{"compound": "HfO2", "space_group": "Pca21", "system": "Al on Hf's site next to interstitial H, in its lowest form at each charge", "method": "HSE06", "remark": "not checked against measurements", "transition level above the valence band top at a hydrostatic volume change of -1.5% (0/-2) [eV]": 4.494, "transition level above the valence band top at a hydrostatic volume change of +1.5% (0/-2) [eV]": 4.445, "transition level above the valence band top at -2% biaxial strain in the (001) plane (0/-2) [eV]": 4.421, "transition level above the valence band top at +2% biaxial strain in the (001) plane (0/-2) [eV]": 4.438, "transition level above the valence band top at -1% strain under uniaxial stress along [100] (0/-2) [eV]": 4.435, "transition level above the valence band top at +1% strain under uniaxial stress along [100] (0/-2) [eV]": 4.497}
{"compound": "α-Al2O3", "system": "missing oxygen atom, minimum-energy configuration at every charge state", "method": "HSE06", "remark": "the supercell may bias an open shell's anisotropy; not checked against measurements", "transition level above the valence band top at a hydrostatic volume change of -1.5% (+1/0) [eV]": 4.004, "transition level above the valence band top at a hydrostatic volume change of +1.5% (+1/0) [eV]": 4.095, "transition level above the valence band top at -2% biaxial strain in the (001) plane (+1/0) [eV]": 3.897, "transition level above the valence band top at +2% biaxial strain in the (001) plane (+1/0) [eV]": 3.997, "transition level above the valence band top at -1% strain under uniaxial stress along [100] in the most favourable orientation (+1/0) [eV]": 4.019, "transition level above the valence band top at +1% strain under uniaxial stress along [100] in the most favourable orientation (+1/0) [eV]": 4.036}
{"compound": "Si-I", "system": "substitutional iron dopant, minimum-energy configuration at every charge state", "method": "HSE06", "remark": "the spin is unsure", "transition level above the valence band top at a hydrostatic volume change of -1.5% (+1/0) [eV]": 0.107, "transition level above the valence band top at a hydrostatic volume change of +1.5% (+1/0) [eV]": 0.100, "transition level above the valence band top at -2% biaxial strain in the (001) plane in the most favourable orientation (+1/0) [eV]": 0.126, "transition level above the valence band top at -1% strain under uniaxial stress along [110] in the most favourable orientation (+1/0) [eV]": 0.005, "transition level above the valence band top at +1% strain under uniaxial stress along [110] in the most favourable orientation (+1/0) [eV]": 0.093}
{"compound": "InGaZnO4", "space_group": "P2/m", "system": "antimony replacing gallium, ordered-cation model, ground-state structure for each q", "method": "HSE06", "remark": "not checked against measurements", "transition level above the valence band top at a hydrostatic volume change of -1.5% (+2/0) [eV]": 2.612, "transition level above the valence band top at a hydrostatic volume change of +1.5% (+2/0) [eV]": 2.603, "transition level above the valence band top at -2% biaxial strain in the (001) plane (+2/0) [eV]": 2.738, "transition level above the valence band top at +2% biaxial strain in the (001) plane (+2/0) [eV]": 2.489, "transition level above the valence band top at -1% strain under uniaxial stress along [100] (+2/0) [eV]": 2.588, "transition level above the valence band top at +1% strain under uniaxial stress along [100] (+2/0) [eV]": 2.634}
{"compound": "4H-SiC", "system": "ruthenium interstitial, minimum-energy configuration at every charge state", "method": "HSE06", "remark": "not checked against measurements", "transition level above the valence band top at a hydrostatic volume change of -1.5% (+2/+1) [eV]": 2.130, "transition level above the valence band top at a hydrostatic volume change of +1.5% (+2/+1) [eV]": 2.047, "transition level above the valence band top at -2% biaxial strain in the (001) plane (+2/+1) [eV]": 2.103, "transition level above the valence band top at +2% biaxial strain in the (001) plane (+2/+1) [eV]": 1.883, "transition level above the valence band top at -1% strain under uniaxial stress along [100] in the most favourable orientation (+2/+1) [eV]": 2.003, "transition level above the valence band top at +1% strain under uniaxial stress along [100] in the most favourable orientation (+2/+1) [eV]": 2.009}
{"compound": "alpha-quartz SiO2", "space_group": "P3221", "system": "fluorine replacing oxygen next to a missing silicon atom, minimum-energy configuration at every charge state", "method": "HSE06", "remark": "the supercell may bias an open shell's anisotropy; not checked against measurements", "transition level above the valence band top at a hydrostatic volume change of -1.5% (+1/0) [eV]": 2.684, "transition level above the valence band top at a hydrostatic volume change of +1.5% (+1/0) [eV]": 2.616, "transition level above the valence band top at -2% biaxial strain in the (001) plane (+1/0) [eV]": 2.891, "transition level above the valence band top at -1% strain under uniaxial stress along [100] in the most favourable orientation (+1/0) [eV]": 2.767, "transition level above the valence band top at +1% strain under uniaxial stress along [100] in the most favourable orientation (+1/0) [eV]": 2.614}